Computed values

Cd1 Cu3 Mg1 Sn1 in P6₃mc, No. 186 (cell parameters taken from MgCdCu₃Ga) was studied in PBEsol+D3, where its density of electronic states g(E) within roughly 0.4 eV on either side of the Fermi level equals 0.241 states/eV per atom.